Computed values

[harmonic transition-state theory on optB88-vdW//rev-vdW-DF2] COOH* → COH* + O* on Ir(100) (remark: the same calculation in rev-vdW-DF2 missed its lab check on barriers): base-10 logarithm of the forward reaction rate constant in s⁻¹ at 200 °C = 4.3, base-10 logarithm of the forward reaction rate constant in s⁻¹ at 300 °C = 5.8, base-10 logarithm of the forward reaction rate constant in s⁻¹ at 400 °C = 6.8, base-10 logarithm of the per-site reverse rate constant in s⁻¹ at 300 °C and unit coverages = 7.1